Calculated properties

the gas-phase dissociation GaF(OH)2 → Ga(OH)2 + F
functional: ωB97M-V//ωB97X-D3(BJ)
remark: not checked against measurements
BDE at 0 K: 5.30 eV

gas-phase dissociation NbO(OMe)3 → NbO(OMe)2 + OCH3
functional: r2SCAN-D4//ωB97X-D3(BJ)
remark: not checked against measurements
BDE at 0 K: 4.48 eV

the gas-phase dissociation AlMeCl2 → AlCl2 + CH3
functional: CCSD(T)//ωB97X-D3(BJ)
remark: not checked against measurements
BDE at 0 K: 3.58 eV

cleavage of the NbOF2–F bond in gas-phase NbOF3
functional: B2GP-PLYP-D3(BJ)//ωB97X-D3(BJ)
remark: not checked against measurements
BDE at 0 K: 6.22 eV

gas-phase dissociation Ga(vinyl)2 → Ga(vinyl) + C2H3
functional: ωB97M-V//ωB97X-D3(BJ)
remark: not checked against measurements
BDE at 0 K: 1.70 eV

cleavage of the Ir(CO)3–I bond in gas-phase IrI(CO)3
functional: ωB97M-V//ωB97X-D3(BJ)
remark: not checked against measurements
BDE at 0 K: 2.97 eV

gas-phase dissociation GeF4(NCMe) → GeF4 + MeCN, NCMe: acetonitrile
functional: B2GP-PLYP-D3(BJ)//ωB97X-D3(BJ)
remark: not checked against measurements
BDE at 0 K: 0.32 eV

reaction Sb(NH2)2(g) → Sb(NH2)(g) + NH2(g)
functional: ωB97M-V//ωB97X-D3(BJ)
remark: not checked against measurements; a ground state's spin is unsure
BDE at 0 K: 2.62 eV

gas-phase dissociation ZrCl2(OtBu) → ZrCl2 + OtBu
functional: ωB97M-V//ωB97X-D3(BJ)
remark: not checked against measurements
BDE at 0 K: 5.40 eV

the gas-phase dissociation [LiI]2 → LiI + LiI
functional: ωB97M-V//ωB97X-D3(BJ)
remark: not checked against measurements
BDE at 0 K: 1.89 eV

the gas-phase dissociation AlMe3(OMe2) → AlMe3 + Me2O
functional: PBE0-D3(BJ)//ωB97X-D3(BJ)
remark: not checked against measurements
BDE at 0 K: 0.79 eV

the gas-phase dissociation PO2Cl → POCl + O
functional: PBE0-D3(BJ)//ωB97X-D3(BJ)
remark: not checked against measurements
BDE at 0 K: 4.83 eV

gas-phase dissociation C6H5Cl → Ph + Cl, parent molecule: chlorobenzene
functional: CCSD(T)//ωB97X-D3(BJ)
remark: not checked against measurements
BDE at 0 K: 4.12 eV

gas-phase dissociation W(vinyl)F5 → WF5 + C2H3
functional: ωB97M-V//ωB97X-D3(BJ)
remark: not checked against measurements
BDE at 0 K: 2.29 eV

reaction HOCH2CH2OH(g) → 2 CH2OH(g), parent molecule: ethylene glycol
functional: B2GP-PLYP-D3(BJ)//ωB97X-D3(BJ)
remark: not checked against measurements
BDE at 0 K: 3.49 eV

cleavage of the Ta(OH)2–O bond in gas-phase TaO(OH)2
functional: r2SCAN-D4//ωB97X-D3(BJ)
remark: not checked against measurements; a ground state's spin is unsure
BDE at 0 K: 8.06 eV

cleavage of the GeF–H bond in gas-phase GeHF
functional: CCSD(T)//ωB97X-D3(BJ)
remark: not checked against measurements
BDE at 0 K: 2.84 eV

reaction MoO(NH2)(g) → MoO(g) + NH2(g)
functional: ωB97M-V//ωB97X-D3(BJ)
remark: not checked against measurements
BDE at 0 K: 4.01 eV

cleavage of the RuF(CO)4–F bond in gas-phase RuF2(CO)4
functional: B2GP-PLYP-D3(BJ)//ωB97X-D3(BJ)
remark: not checked against measurements
BDE at 0 K: 3.80 eV

gas-phase dissociation Ru(CO)3(CNMe) → Ru(CO)3 + CNMe, CNMe: methyl isocyanide
functional: r2SCAN-D4//ωB97X-D3(BJ)
remark: not checked against measurements
BDE at 0 K: 2.14 eV

cleavage of the TeS–S bond in gas-phase TeS2
functional: r2SCAN-D4//ωB97X-D3(BJ)
remark: not checked against measurements
BDE at 0 K: 2.66 eV

gas-phase dissociation SnH2Ph → SnH2 + Ph
functional: r2SCAN-D4//ωB97X-D3(BJ)
remark: not checked against measurements
BDE at 0 K: 2.11 eV

the gas-phase dissociation ZrH3(SH) → ZrH3 + SH
functional: CCSD(T)//ωB97X-D3(BJ)
remark: not checked against measurements
BDE at 0 K: 4.06 eV

gas-phase dissociation TiCl2(NMe2) → TiCl2 + NMe2
functional: PBE0-D3(BJ)//ωB97X-D3(BJ)
remark: not checked against measurements
BDE at 0 K: 3.39 eV